BaScCo3 (space group P3m1) by r²SCAN -> density 4.82 g/cm³, energy above competing phases 48 meV/atom, cohesive energy 4.17 eV/atom, states at Fermi level 0.84 per eV per atom
Y2GeTe4 (space group Cm) by r²SCAN+rVV10 -> density 5.56 g/cm³, energy above competing phases 24 meV/atom, cohesive energy 4.45 eV/atom
La2YCuO5 (space group P31m) by r²SCAN -> density 5.45 g/cm³, energy above competing phases 30 meV/atom, cohesive energy 6.53 eV/atom
Ca2CrMn2P2O2 (space group I4/mmm) by r²SCAN -> density 4.17 g/cm³, energy above competing phases 1 meV/atom, cohesive energy 4.69 eV/atom